{"compound": "ZrKSe2F", "space_group": "P21/m, #11", "system": "substitutional sulfur impurity at the selenium site (SSe) (5-fold site), 1 in every 16 substituted", "method": "r2SCAN", "substitution energy E_sub [eV]": -0.33}
{"compound": "ZrHf3CN2", "space_group": "R3m, #160", "system": "substitutional phosphorus impurity at the nitrogen site (PN) (next to 6 Hf), 1 in every 8 substituted", "method": "PBEsol", "substitution energy E_sub [eV]": 2.52}
{"compound": "AgY4SeS2", "space_group": "P2/m, #10", "system": "substitutional chlorine impurity at the sulfur site (ClS) (site 2 of 2), 1 in every 8 substituted", "method": "r2SCAN+SOC", "remark": "doubtful: it includes the strain energy of another functional's geometry", "substitution energy E_sub [eV]": 1.71}
{"compound": "InAgGeS4", "space_group": "I-4, #82", "system": "substitutional chlorine impurity at the sulfur site (ClS), 1 in every 20 substituted", "method": "HSE06", "substitution energy E_sub [eV]": 0.54}